## a-InGaZnO (In:Ga:Zn = 2:3:1), Ga atom (bonded to 4 O; 3.53 Å from the defect) at an O vacancy (charge 0; the missing O was bonded to 3 In and 1 Ga; nearest metals In at 1.7 Å, In at 2.3 Å, Ga at 2.5 Å, Ga at 2.8 Å and In at 2.8 Å)
r²SCAN results
remark: not checked against measurements; a learned potential made the glass; with the core hole its sign may differ
initial-state Ga 1s binding-energy shift (relative to its element's mean in the defect-free film): 0.51 eV
initial-state Ga 1s binding-energy shift (relative to the same atom without the defect): 0.12 eV

## α-cristobalite SiO2(101) with 2.4 trimethylsilyl ether groups/nm² and 2.4 OH/nm², recoil ejection of OH from the surface, 7.402 eV center-of-mass recoil of OH along the outward normal, with its O atom 4.38 Å below the highest atom and 1 O-Si bond to the substrate, cell area 1.63 nm², T = 0 K, one trajectory
r2SCAN molecular dynamics results
magnetic moment within the OH's atomic spheres (at 87.02 fs): 0.72 μB
magnetic moment within the OH's atomic spheres (at 109.52 fs): 0.75 μB
magnetic moment within the OH's atomic spheres (at 130.52 fs): 0.77 μB
magnetic moment within the OH's atomic spheres (at 153.02 fs): 0.76 μB
magnetic moment within the OH's atomic spheres (at 175.52 fs): 0.73 μB
magnetic moment within the OH's atomic spheres (at 198.02 fs): 0.72 μB

## clean TiN(100) slab, W atom (in Cl4W; bonded to 4 Cl, and to N and Ti of the surface) of reacted WCl6 (split into Cl4W (on N and Ti) and 2 × Cl (on Ti)), at a coverage of 0.86/nm²
PBEsol ΔSCF on r2SCAN+rVV10 geometries results
remark: its lab check passed, but had no case like this; its calibration, in a metal, may not carry over; other products may be lower; less sure for a transition metal in a compound
core-level W 4f7/2 binding energy (from the Fermi level, calibrated to one measured line): 31.89 eV

## hydroxylated alpha-phase Al2O3 (0001) with 15.3 × 10¹⁴ bridging OH groups per cm², C atom (in a molecule with no bond to the surface; bonded to 3 H and C; one of 8 alike) of intact adsorbed Hf(NEt2)4, at a coverage of 0.73/nm²
r2SCAN on r2SCAN+rVV10 geometries results
Bader charge of C (ground state): -0.05 e
Bader charge of C (with the core hole, counting its charge): -1.12 e
adsorbate's gain of Bader electrons with the core hole (which overstates the charge transfer): 0.07
range of the initial-state C 1s shifts over the like atoms (highest less lowest): 0.19 eV

## W(110), with half a layer of O in threefold hollows (2×1), C atom (in C3H9Si; bonded to 3 H and Si; one of 3 alike) of the adsorbed product of the step SiMe3(NMe2) → SiMe3* + NMe2*, coverage 0.88 per nm²
r2SCAN on r2SCAN+rVV10 geometries results
remark: the product may have lower forms
Bader charge of C (ground state): -0.78 e

## initially bare GaN(10-10), after replacing 2 N by 3 O at 2.0 places per nm², 0.99 nm^2 surface supercell
rev-vdW-DF2//r2SCAN+rVV10 results
shift of the vacuum level from the unmodified surface (against the potential deep in the slab): 0.90 eV

## Mo(110)-(2×1) with 0.5 ML of O in threefold hollow sites, Cl atom (bonded to W; Cl-W 2.29 Å) of intact adsorbed WCl5, at a coverage of 0.89/nm²
r2SCAN ΔSCF on r2SCAN+rVV10 geometries results
remark: its lab check passed, but had no case like this; partly dissociated, with a bond stretched by over 18%; at best metastable, as a reacted form is lower; may include a change of magnetic state
core-level Cl 2p3/2 binding energy (from the Fermi level, calibrated to one measured line): 197.85 eV

## amorphous Ga-Zn-O with Ga:Zn = 1:1, 12 O atoms (those within 4 Å of the defect) at an O vacancy (charge +2; the missing O was bonded to 2 Ga and 1 Zn; nearest metals Zn at 2.5 Å, Ga at 2.9 Å, Ga at 2.9 Å, Zn at 2.9 Å and Ga at 3.1 Å)
r²SCAN results
remark: not checked against measurements; a learned potential made the glass; includes a lasting rearrangement of the glass; without the cell's charged background, about 0.2 eV higher per unit of positive charge
mean initial-state O 1s binding-energy shift (relative to the same atoms without the defect): 0.04 eV

## bare TiO2(110) in the rutile structure, ordered monolayer of the thiol C12H10S (R-SH → RS* + H*, R = biphenyl-4-yl, H* on a surface anion), 1-molecule cell, 2.61 molecules/nm²
optB88-vdW on rev-vdW-DF2 geometries results
remark: this kind of calculation missed its lab check; sensitive to the slab's thickness; such changes were mostly too negative
change in work function on coating (the step in the vacuum level, with no band bending): -0.58 eV

## a shorted capacitor of polar (Pca21) ZrO2 (111) between Ru(0001) electrodes, 6 cation planes thick, hcp Ru strained to fit the film, abrupt single-domain model, polarization counted from cubic fluorite, with 1/2 N added for each outermost cation at its top interface, polarized toward the top interface
TASK on r2SCAN+rVV10 geometries results
remark: not checked against measurements
out-of-plane electric field in the film (negative if it opposes the polarization): 2.6 MV/cm

## amorphous In-Zn-O with In:Zn = 5:1, In atom (bonded to 6 O; 3.97 Å from the defect) at interstitial H (charge -1; as H on metal; nearest metals In at 1.8 Å, In at 2.3 Å, In at 2.5 Å, In at 3.1 Å and In at 3.1 Å)
r²SCAN results
remark: such values missed their lab check, which had only other elements; a learned potential made the glass; usually not the lowest form at this charge; includes a lasting rearrangement of the glass
quadrupole coupling C_Q of ¹¹⁵In: 311 MHz
field-gradient asymmetry η: 0.55

## cubic Y2O3, complex of the O self-interstitial and the O self-interstitial (O_i–O_i), charge 0, C1 symmetry, local vibrational mode: the highest of 2, mainly a stretch of O-O
PBEsol at r2SCAN's lattice results
remark: its lab check passed, but had no case like this
harmonic wavenumber: 929 cm-1

## a-InGaZnO (In:Ga:Zn = 5:1:3), O atom (bonded to 2 In and 2 Ga; to 1 In and 2 Ga without the defect; 3.77 Å from the defect) at an O vacancy holding two H (charge 0; as two H on metals; the missing O was bonded to 2 In and 2 Zn; nearest metals In at 2.1 Å, Zn at 2.3 Å, In at 2.4 Å, Zn at 2.6 Å and Zn at 3.7 Å)
r²SCAN results
remark: such values missed their lab check; a learned potential made the glass
quadrupole coupling C_Q of ¹⁷O: 4.14 MHz
field-gradient asymmetry η: 0.85

## gaseous TiH(iPr)3, name: hydridotriisopropyltitanium
ωB97X-D3(BJ) results
Hirshfeld charge on the Ti atom: 0.44 e
Hirshfeld charge on the lone H on the central Ti: -0.19 e
least positive Hirshfeld charge on one isopropyl ligand: -0.09 e
most positive Hirshfeld charge on one isopropyl ligand: -0.07 e

## periclase (MgO), Nb substitutional on Mg (NbMg), charge +2, spin 1/2, about D4h symmetry, nucleus: O with 1 Nb at 2.09 Å and 5 Mg at 2.15 to 2.17 Å, 2.09 Å from the atom with the most spin, mean of 4 alike
r2SCAN on HSE06 geometries results
quadrupole coupling eQVzz/h of ¹⁷O: 1.28 MHz
net spin on the atom (in its Voronoi cell): 0.059 electrons

## amorphous In-Ga-O with In:Ga = 1:2, In atom (bonded to 5 O; 2.87 Å from the defect) at interstitial H (charge +1; as a hydroxyl; nearest metals Ga at 2.5 Å, In at 2.6 Å, Ga at 2.6 Å, In at 2.7 Å and In at 2.9 Å)
r²SCAN results
remark: such values missed their lab check, which had only other elements; a learned potential made the glass
quadrupole coupling C_Q of ¹¹⁵In: 221 MHz
field-gradient asymmetry η: 0.52

## CHCC* → CCC* + H* on Al/Ru-terminated RuAl(110)
RPBE//rev-vdW-DF2 results
activation barrier from the adsorbed reactant: 0.98 eV

## stack of α-In2Se3-type Ga2Se3 (fourfold side up), α-In2Se3-type Ga2Se3 (fourfold side down) and α-In2Se3-type Ga2Se3 (fourfold side up) (bottom to top) in AcBbA BcCaB CbAaC stacking, sites labeled bottom to top, uppercase for anions and lowercase for cations
optB86b-vdW results
remark: not checked against measurements; sensitive to the choice of valence shells
interlayer binding energy (per interface): 19.72 meV/Å²

## EtOH adsorbed on β-Si3N4(0001) with 6.0 Si-H and 6.0 NH per nm², associative (non-dissociative) adsorption at 0.67 nm⁻²
r2SCAN+rVV10 results
shortest hydrogen bond (N-H···O, from the surface's H to the acceptor): 2.07 Å
largest change in O-H bond length on adsorption: 0.013 Å

## bare Si0.5Ge0.5(100), with buckled dimers (p(2×2)), one impact of a neutral 15 eV Ar atom, incident along the normal, aimed at a point 0.1 Å from the highest Si atom, on a line that passes 0.10 Å from Si 0.9 Å below the top and 1.97 Å from Ge 3.1 Å below the top, slab at 0 K, depths below the host's highest atom, negative above it
r2SCAN molecular dynamics results
remark: one trajectory, not a mean
kinetic energy of the slab (at 294.9 fs): 3.11 eV
kinetic energy of the slab (at 504.6 fs): 4.77 eV

## c-BN, complex of a S substitutional on N and a N monovacancy (SN–VN), charge +1, spin 1/2, about Cs symmetry, nucleus: N with 4 B at 1.55 to 1.58 Å, 3.14 Å from the atom with the most spin, mean of 2 alike
HSE results
remark: a lower, rearranged state exists; the sign means little, as η is near 1
quadrupole coupling eQVzz/h of ¹⁴N: 0.65 MHz
field-gradient asymmetry η: 0.95

## rearranged form of amorphous HfO2 with F, then modified (added HF: 1.7 per nm²), recoil ejection of HfF5 from the surface, collective outward surface-normal recoil of 10.25 eV on HfF5 with its co-shared ligands, 1 Hf-O and 4 F-Hf substrate bonds, Hf 1.84 Å below the highest atom, 1.19 nm² cell, 0 K, one trajectory, ejecta = kicked atoms and ligands that came along, less those that separated
r2SCAN molecular dynamics results
remark: may be off, as the trajectory didn't conserve energy well; a learned potential made the glass
magnetic moment within the departing fragment's atomic spheres (at 20.8 fs): 0.00 μB
magnetic moment within the departing fragment's atomic spheres (at 43.3 fs): 0.00 μB
magnetic moment within the departing fragment's atomic spheres (at 71.8 fs): 0.00 μB
magnetic moment within the departing fragment's atomic spheres (at 103.3 fs): 0.00 μB
magnetic moment within the departing fragment's atomic spheres (at 140.8 fs): 0.00 μB
magnetic moment within the departing fragment's atomic spheres (at 184.3 fs): 0.00 μB

## Nb2N (space group P-31m), In substitutional on Nb (InNb)
r²SCAN results
Bader charge of In: 0.27 e
magnetic moment of In: 0 μB
relaxation volume: 4.1 Å³
shortest In-N distance: 2.34 Å
shortest In-Nb distance: 2.94 Å

## near-interface Si dangling bond (back bonds: 2 Si, 1 O) in HfO2 on Si(001), 0.4 Å into the Si from interface 1, the upper (001) face of Si against HfO2, total charge 0, reaction: Si• + NH3 → Si-NH2 + H
RPBE results
remark: one path at one site in one model; the bonds that change differ from those named; the released atom ends up bonded, not free; the products have a lower arrangement; not checked against measurements
energy of the final state relative to the neutral dangling bond alone and NH3 in the gas: 1.01 eV